First-principles data

Q: What does a mean-field microkinetic model on optB88-vdW//rev-vdW-DF2 (worse than guessing on published processes) give for thermal Rh ALD (CpRh(COD) + CH$_3$OH) on Rh(111) (doses: 10 Pa for 2 s then 100 Pa for 10 s, with 5 s purges, cod: 1,5-cyclooctadiene) (remark: this model missed its lab check; the model has no sink for the precursor's carbon, so any that stays limits growth; no growth of Rh, with solid C favoured; that may be false, as this functional puts deposition too far uphill)?
A: The net areal density of Rh atoms added per cycle at 100 °C is 0.00 atoms/nm², the net areal density of Rh atoms added per cycle at 200 °C is 0.00 atoms/nm², the net areal density of Rh atoms added per cycle at 300 °C is 0.00 atoms/nm² and the net areal density of Rh atoms added per cycle at 400 °C is 0.00 atoms/nm².